CCHC* → CHC* + C* on Ru(0001)
functional: harmonic transition-state theory on optB88-vdW//rev-vdW-DF2
remark: the same calculation in rev-vdW-DF2 missed its lab check on barriers
log10 k_fwd (s⁻¹) at 200 °C: 3.9
log10 k_fwd (s⁻¹) at 300 °C: 5.6
log10 k_fwd (s⁻¹) at 400 °C: 6.8
300 °C reverse rate constant per site at unit coverages, log10(k/s⁻¹): 2.2

reaction Rh(CH3C(O)CHC(CH2)O)(acac)2* → Rh(acac)2* + CH3C(O)CHC(CH2)O* on Rh(111) precovered with 15.9 Si per nm², 1.57 nm² cell, acac: acetylacetonate
functional: harmonic transition-state theory on RPBE//rev-vdW-DF2
remark: the saddle has no imaginary mode on a rigid slab; the saddle is mainly another motion than the bond's breaking
log10 k_fwd (s⁻¹) at 200 °C: 11.8
log10 k_fwd (s⁻¹) at 300 °C: 11.9
log10 k_fwd (s⁻¹) at 400 °C: 12.0
300 °C reverse rate constant per site at unit coverages, log10(k/s⁻¹): -5.6

reaction Mo(PhEt)* + O* → Mo* + cyclo[C(CH2CH3)(O)CHCHCHCHCH]* on Mo(110), PhEt: ethylbenzene
functional: harmonic transition-state theory on RPBE//rev-vdW-DF2
remark: the saddle is only one stage's, and another may be higher; the barrier may be far too high, as the path may not begin at the reactant's lowest pose; DFT didn't follow the whole path
log₁₀(k1/s⁻¹), forward step, per site with θ = 1 for each adsorbed reactant, T = 200 °C: -18.8
log₁₀(k1/s⁻¹), forward step, per site with θ = 1 for each adsorbed reactant, T = 300 °C: -13.4
log₁₀(k1/s⁻¹), forward step, per site with θ = 1 for each adsorbed reactant, T = 400 °C: -9.5
300 °C reverse rate constant per site at unit coverages, log10(k/s⁻¹): 2.4

the reaction Ir(MeCp)* → Ir* + (MeCp)* on Ir(111)
functional: harmonic transition-state theory on RPBE//rev-vdW-DF2
remark: DFT didn't follow the whole path
log10 k_fwd (s⁻¹) at 200 °C: -10.2
log10 k_fwd (s⁻¹) at 300 °C: -6.6
log10 k_fwd (s⁻¹) at 400 °C: -4.0
300 °C reverse rate constant per site at unit coverages, log10(k/s⁻¹): 7.7

decomposition of adsorbed CH2CCH to adsorbed CHCCH and adsorbed H on the silicon-terminated (10-11) face of hexagonal MoSi2
functional: harmonic transition-state theory on optB88-vdW//rev-vdW-DF2
remark: the same calculation in rev-vdW-DF2 missed its lab check on barriers
log10 k_fwd (s⁻¹) at 200 °C: 5.4
log10 k_fwd (s⁻¹) at 300 °C: 6.7
log10 k_fwd (s⁻¹) at 400 °C: 7.7
300 °C reverse rate constant per site at unit coverages, log10(k/s⁻¹): 6.1

CH3CH* → CH2CH* + H* step on the Si-terminated IrSi(011) slab (axes b < a < c)
functional: harmonic transition-state theory on optB88-vdW//rev-vdW-DF2
remark: the same calculation in rev-vdW-DF2 missed its lab check on barriers
log10 k_fwd (s⁻¹) at 200 °C: 3.8
log10 k_fwd (s⁻¹) at 300 °C: 5.5
log10 k_fwd (s⁻¹) at 400 °C: 6.6
300 °C reverse rate constant per site at unit coverages, log10(k/s⁻¹): 6.6